{"compound": "Pb2HgSnTe4", "space_group": "P2/m", "method": "r2SCAN meta-GGA", "electronic density of states near the Fermi level (within about 0.2 eV) [states/eV per atom]": 0.218}
{"compound": "La5CoSn", "space_group": "P4/mmm", "system": "-1.2% biaxial strain in the (001) plane", "method": "revTPSS", "electronic density of states near the Fermi level (within about 0.2 eV) [states/eV per atom]": 1.208, "E(ε) − E(0) [meV atom⁻¹]": 2.400, "avg. in-plane stress (+ = tension) [GPa]": -1.006}
{"compound": "HfTaGe", "space_group": "P4/nmm", "system": "at 5 GPa", "method": "DFT (PBEsol)", "electronic density of states near the Fermi level (within about 0.2 eV) [states/eV per atom]": 0.346}
{"compound": "RhPt5Ag4", "space_group": "P4/mmm", "method": "DFT-LDA", "electronic density of states near the Fermi level (within about 0.2 eV) [states/eV per atom]": 0.955}
{"compound": "Rh5Ni3", "space_group": "I-4m2", "method": "r2SCAN meta-GGA", "electronic density of states near the Fermi level (within about 0.2 eV) [states/eV per atom]": 1.069, "spin polarization P close to the Fermi level [%]": -20.67, "largest atomic spin magnetic moment [μB]": 0.953}
{"compound": "Zr2Si", "space_group": "P6_3/mmc", "method": "DFT (PBEsol)", "electronic density of states near the Fermi level (within about 0.2 eV) [states/eV per atom]": 0.395, "energy difference ΔE with respect to the I4/mcm phase [meV atom⁻¹]": 172.7}
{"compound": "USb", "space_group": "Fm-3m", "measured": "ordered moment 2.8 μB (NaCl type, for U)", "method": "r2SCAN meta-GGA", "electronic density of states near the Fermi level (within about 0.2 eV) [states/eV per atom]": 0.976, "average electron speed at the Fermi level [10⁵ m/s]": 1.488, "spin polarization P close to the Fermi level [%]": 83.90, "largest atomic spin magnetic moment [μB]": 2.693}
{"compound": "LiZrPtIn", "space_group": "P4/nmm", "method": "LAK", "electronic density of states near the Fermi level (within about 0.2 eV) [states/eV per atom]": 0.152}
{"compound": "ordered PuAs0.75P0.25", "space_group": "Pm-3m", "method": "HISS", "remark": "doubtful: the cells may be in different spin or electronic states, so their differences needn't come from the stated change", "electronic density of states near the Fermi level (within about 0.2 eV) [states/eV per atom]": 0.837, "spin polarization P close to the Fermi level [%]": 94.53, "largest atomic spin magnetic moment [μB]": 4.940}
{"compound": "Sr2Ti2Sb2OF2", "space_group": "I4/mmm", "system": "+2.25% biaxial strain in the (001) plane", "method": "PBEsol+U", "electronic density of states near the Fermi level (within about 0.2 eV) [states/eV per atom]": 0.399}
{"compound": "AgNi3Cu3Al", "space_group": "R3m", "method": "r2SCAN meta-GGA", "electronic density of states near the Fermi level (within about 0.2 eV) [states/eV per atom]": 0.535}
{"compound": "AlTe3", "space_group": "Cmcm", "method": "OFR2", "electronic density of states near the Fermi level (within about 0.2 eV) [states/eV per atom]": 0.418}
{"compound": "TiRu2Al5", "space_group": "Cm", "method": "DFT (PBEsol)", "electronic density of states near the Fermi level (within about 0.2 eV) [states/eV per atom]": 0.611}
{"compound": "Sc4GeSe3", "space_group": "Cmmm", "method": "MS2", "electronic density of states near the Fermi level (within about 0.2 eV) [states/eV per atom]": 0.417}
{"compound": "Pb3Zn2SeTe4", "space_group": "R3m", "method": "DFT-LDA", "electronic density of states near the Fermi level (within about 0.2 eV) [states/eV per atom]": 0.091}
{"compound": "UCoP2", "space_group": "P4/nmm", "system": "+1% uniaxial strain along [001]", "method": "MGGAC", "electronic density of states near the Fermi level (within about 0.2 eV) [states/eV per atom]": 0.649, "spin polarization P close to the Fermi level [%]": 68.96, "largest atomic spin magnetic moment [μB]": 1.911}
{"compound": "ZrRh4Ga3", "space_group": "R-3m", "method": "DFT (PBEsol)", "electronic density of states near the Fermi level (within about 0.2 eV) [states/eV per atom]": 0.565}
{"compound": "NbCo2Cu3Al2", "space_group": "P3m1", "system": "on the lattice of NbIr2Cu3Al2", "method": "DFT (PBEsol)", "electronic density of states near the Fermi level (within about 0.2 eV) [states/eV per atom]": 0.817}
{"compound": "hexagonal TaSi2", "system": "-0.75% biaxial strain in the (0001) plane", "method": "v2-sregTM", "electronic density of states near the Fermi level (within about 0.2 eV) [states/eV per atom]": 0.360}
{"compound": "HfWTi2Si4", "space_group": "Pmm2", "system": "at 6 GPa", "method": "r2SCAN meta-GGA", "electronic density of states near the Fermi level (within about 0.2 eV) [states/eV per atom]": 0.407}
{"compound": "SnS", "space_group": "P6_3/mmc", "method": "rSCAN", "electronic density of states near the Fermi level (within about 0.2 eV) [states/eV per atom]": 0.138}
{"compound": "PdNiCuSn", "space_group": "Pmmm", "system": "+3.6% shear strain between [001] and [010]", "method": "HSE06 hybrid DFT", "electronic density of states near the Fermi level (within about 0.2 eV) [states/eV per atom]": 0.314, "average electron speed at the Fermi level [10⁵ m/s]": 7.833, "E(ε) − E(0) [meV atom⁻¹]": 4.273, "τ [GPa]": 2.617}
{"compound": "LuAlC", "space_group": "Cmcm", "system": "on the lattice of YAlC", "method": "HSE06 hybrid DFT", "electronic density of states near the Fermi level (within about 0.2 eV) [states/eV per atom]": 0.084}
{"compound": "NaAlSi", "space_group": "P4/nmm", "system": "-1% biaxial strain in the (001) plane", "method": "DFT (PBEsol)", "electronic density of states near the Fermi level (within about 0.2 eV) [states/eV per atom]": 0.156, "E(ε) − E(0) [meV atom⁻¹]": 1.782, "avg. in-plane stress (+ = tension) [GPa]": -1.171}